DFT results

We ran r2SCAN on La2ScRhO6 (P2_1/c, no. 14) and found that its hole mass along the b-axis is 3.1 m₀, its mh* (7° from c) is 3.9 m₀ and its hole effective mass at 7° from the normal to the bc plane is 4.8 m₀.
We ran r2SCAN on K2La2IrO7 (R-3c, no. 167) and found that its effective mass of holes in the a–b plane is 6.0 m₀.
When ordered CaSe0.5S0.5 (R-3m, no. 166) is calculated with r2SCAN, the effective mass of holes in the a–b plane is 0.69 m₀ and the mh* along c is 1.0 m₀.
When C41H35FeNP2 (P1, no. 1) is calculated with r2SCAN+rVV10, the hole effective mass at 12° from the a axis is 11 m₀ and the effective hole mass 16° away from the [011] direction is 36 m₀.